Computed values

Calculations on one triplet O2 molecule in amorphous CaMgSi2O6 (at one cell's bottleneck, in a ring of 2 Ca, 4 Si and 6 O atoms, centred 1.47 Å from the nearest atom of the undisturbed glass, closest contact O to O 2.34 Å) with r2SCAN+rVV10 (remark: a learned potential made the glass; bonds of the glass change; the search can miss sites where the gas takes an electron or reacts) yield a jump length across the barrier of 1.6 angstrom, a largest net atomic displacement in the glass network on barrier crossing of 0.5 angstrom, an Em of that single hop from its higher-energy site (coarser settings) of 0.10 eV and a migration energy Em for that individual jump from its deeper side, computed with coarser settings of 0.11 eV. Calculations on one Kr atom in amorphous Ga2O3 (at one cell's bottleneck, in a ring of 6 Ga and 6 O atoms, centred 1.16 Å from the nearest atom of the undisturbed glass, closest contact Kr to O 2.64 Å) with r2SCAN+rVV10 (remark: a learned potential made the glass; bonds of the glass change; a lower path may be missing) yield a jump length across the barrier of 4.7 angstrom, a largest net atomic displacement in the glass network on barrier crossing of 1.9 angstrom, an Em of that single hop from its higher-energy site (coarser settings) of 0.61 eV and a migration energy Em for that individual jump from its deeper side, computed with coarser settings of 3.93 eV. Calculations on one CH4 molecule in vitreous As2Se3 (at one cell's bottleneck, centred 2.2 Å from the nearest atom of the undisturbed glass, closest contact H to As 2.57 Å) with r2SCAN+rVV10 (remark: a learned potential made the glass; one of the path's saddles is unconfirmed, so the barrier may be too low; a lower path may be missing) yield a jump length across the barrier of 4.1 angstrom, a largest net atomic displacement in the glass network on barrier crossing of 0.7 angstrom, an Em of that single hop from its higher-energy site (coarser settings) of 0.43 eV and a migration energy Em for that individual jump from its deeper side, computed with coarser settings of 0.71 eV. Calculations on one N2 molecule in vitreous Y2Si2O7 (at one cell's bottleneck, in a ring of 2 Y, 3 Si and 5 O atoms, centred 1.1 Å from the nearest atom of the undisturbed glass, closest contact N to O 2.23 Å) with r2SCAN+rVV10 (remark: a learned potential made the glass; bonds of the glass change; a lower path may be missing) yield a jump length across the barrier of 3.9 angstrom, a largest net atomic displacement in the glass network on barrier crossing of 1.5 angstrom, an Em of that single hop from its higher-energy site (coarser settings) of 0.68 eV and a migration energy Em for that individual jump from its deeper side, computed with coarser settings of 2.95 eV. Calculations on one Kr atom in vitreous Al2SiO5 (at one cell's bottleneck, in a ring of 4 Al, 2 Si and 6 O atoms, centred 1.37 Å from the nearest atom of the undisturbed glass, closest contact Kr to Al 2.60 Å) with r2SCAN+rVV10 (remark: a learned potential made the glass; bonds of the glass change) yield a jump length across the barrier of 4.7 angstrom, a largest net atomic displacement in the glass network on barrier crossing of 0.6 angstrom, an Em of that single hop from its higher-energy site (coarser settings) of 1.76 eV and a migration energy Em for that individual jump from its deeper side, computed with coarser settings of 3.61 eV. Calculations on one CO molecule in vitreous TiSi2O6 (at one cell's bottleneck, in a ring of 3 Ti, 3 Si and 6 O atoms, centred 2.06 Å from the nearest atom of the undisturbed glass, closest contact C to O 2.52 Å) with r2SCAN+rVV10 (remark: a learned potential made the glass) yield a jump length across the barrier of 7.2 angstrom, a largest net atomic displacement in the glass network on barrier crossing of 0.3 angstrom, an Em of that single hop from its higher-energy site (coarser settings) of 0.95 eV and a migration energy Em for that individual jump from its deeper side, computed with coarser settings of 1.23 eV. Calculations on one Kr atom in amorphous carbon-doped silicon oxide (SiCOH) with a methyl/Si molar ratio of unity (represented by Si22C22O33H66) (at one cell's bottleneck, centred 1.63 Å from the nearest atom of the undisturbed glass, closest contact Kr to H 2.71 Å) with r2SCAN+rVV10 (remark: the glass is a bond-switching model) yield a jump length across the barrier of 5.9 angstrom, a largest net atomic displacement in the glass network on barrier crossing of 0.9 angstrom, an Em of that single hop from its higher-energy site (coarser settings) of 0.33 eV and a migration energy Em for that individual jump from its deeper side, computed with coarser settings of 0.40 eV.